Task: estimate the r2SCAN with HSE06 band edges result for interstitial H (H_i) in Lu2WO6 in #13.
Answer: full width at half maximum of the emission band at 300 K for hole capture at charge 0 0.65 eV

Task: estimate the r2SCAN+rVV10 with HSE06 band edges result for the Zn vacancy (V_Zn) in CdZnSe2 in #156.
Answer: emission FWHM at 300 K for electron capture in charge state -1 0.34 eV

Q: What does r2SCAN+rVV10 with HSE06 band edges give for an As interstitial (As_i) in BaSr2As2 in #164?
A: The emission FWHM at 300 K for electron capture in charge state 0 is 0.30 eV.

Task: estimate the r2SCAN with HSE06 band edges result for a substitutional K impurity at the Ba site (K_Ba) in double perovskite Ba2DySbO6 (remark: further charges may be stable).
Answer: emission FWHM at 300 K for electron capture in charge state 0 0.62 eV

Task: estimate the r2SCAN with HSE06 band edges result for a substitutional vanadium impurity at the Sn site in Ag2MgSnS4 in #111.
Answer: emission FWHM at 300 K for electron capture in charge state +1 0.31 eV

Q: What does r2SCAN+rVV10 with HSE06 band edges give for a substitutional Br impurity at the S site (Br_S) in Nb2S9 in #2 (2i Wyckoff site with reduced coordinates (0.4, 0.09, 0.21))?
A: The emission FWHM at 300 K for electron capture in charge state 0 is 0.25 eV.

Task: estimate the r2SCAN with HSE06 band edges result for a substitutional Li impurity at the Ca site (Li_Ca) in weberite-type Ca2Sb2O7 (4a position with (x, y, z) = (0, 0, 0)) (remark: further charges may be stable).
Answer: emission FWHM at 300 K for electron capture in charge state 0 0.71 eV

Q: What does r2SCAN with HSE06 band edges give for I on Se's site in OsSbSe in P21/c?
A: The full width at half maximum of the emission band at 300 K for hole capture at charge 0 is 0.27 eV.

Task: estimate the r2SCAN+rVV10 with HSE06 band edges result for a substitutional Sb impurity at the Sn site (Sb_Sn) in Sn(IO3)4 in #2.
Answer: full width at half maximum of the emission band at 300 K for hole capture at charge -1 0.63 eV

Task: estimate the r2SCAN with HSE06 band edges result for a substitutional Sb impurity at the Ge site (Sb_Ge) in wurtzstannite Cu2HgGeS4.
Answer: full width at half maximum of the emission band at 300 K for hole capture at charge 0 0.32 eV

Task: estimate the r2SCAN+rVV10 with HSE06 band edges result for a Te interstitial (Te_i) in Zn3BeTe4 in #215.
Answer: full width at half maximum of the emission band at 300 K for hole capture at charge -2 0.42 eV

Task: estimate the r2SCAN+rVV10 with HSE06 band edges result for Sb on Se's site in Nb2Se9 in P-1 (site 2i at 0.08 0.84 0.17) (remark: further charges may be stable).
Answer: emission FWHM at 300 K for electron capture in charge state 0 0.29 eV

Q: What does r2SCAN with HSE06 band edges give for a substitutional As impurity at the Se site (As_Se) in marcasite-type FeSe2 in #58 (remark: further charges may be stable)?
A: The emission FWHM at 300 K for electron capture in charge state 0 is 0.27 eV.

Task: estimate the r2SCAN+rVV10 with HSE06 band edges result for a substitutional Te impurity at the As site (Te_As) in BaGa2As2 in #14 (4e (0.24, 0.68, 0.05)) (remark: further charges may be stable).
Answer: full width at half maximum of the emission band at 300 K for hole capture at charge -1 0.31 eV

Q: What does r2SCAN with HSE06 band edges give for a substitutional Si impurity at the B site (Si_B) in CaGaO(BO3) in #37?
A: The full width at half maximum of the emission band at 300 K for hole capture at charge 0 is 0.93 eV.

Q: What does r2SCAN with HSE06 band edges give for a S interstitial (S_i) in Sc2S3 in #12?
A: The emission FWHM at 300 K for electron capture in charge state +1 is 0.37 eV.

Q: What does r2SCAN+rVV10 with HSE06 band edges give for a Co atom occupying a Sm lattice site in SmCsSiS4 in P212121?
A: The emission FWHM at 300 K for electron capture in charge state 0 is 0.48 eV.

Q: What does r2SCAN with HSE06 band edges give for a substitutional Co impurity at the Sc site (Co_Sc) in Sc2Se3 in #12 (on the 4g position, fractional coordinates 0, 0.33, 0)?
A: The full width at half maximum of the emission band at 300 K for hole capture at charge -2 is 0.35 eV.

Q: What does r2SCAN with HSE06 band edges give for Al on Ti's site in TiGe2O6 in C2/c?
A: The emission FWHM at 300 K for electron capture in charge state 0 is 0.72 eV.

Q: What does r2SCAN with HSE06 band edges give for Ho incorporated on the Na sublattice in O3-NaRhO2 (remark: further charges may be stable)?
A: The full width at half maximum of the emission band at 300 K for hole capture at charge +1 is 0.55 eV.

Q: What does r2SCAN+rVV10 with HSE06 band edges give for a substitutional F impurity at the O site (F_O) in Sn2O3 in #148 (remark: further charges may be stable)?
A: The emission FWHM at 300 K for electron capture in charge state 0 is 0.64 eV.

Q: What does r2SCAN with HSE06 band edges give for a substitutional Mn impurity at the Sc site (Mn_Sc) in AgScS2 in #164?
A: The emission FWHM at 300 K for electron capture in charge state 0 is 0.37 eV.

Q: What does r2SCAN with HSE06 band edges give for a substitutional N impurity at the O site (N_O) in minrecordite CaZn(CO3)2 (remark: further charges may be stable)?
A: The emission FWHM at 300 K for electron capture in charge state 0 is 0.88 eV.

Q: What does r2SCAN with HSE06 band edges give for Sb on Sn's site in Cu2ZnSnSe3S in P1?
A: The full width at half maximum of the emission band at 300 K for hole capture at charge 0 is 0.18 eV.